Pd<sub>2</sub>AgSe<sub>4</sub> (No. 141), indium incorporated on the silver sublattice, 1 out of 4 by LDA => DOS within ~0.4 eV of E<sub>F</sub> 0.510 states/eV per atom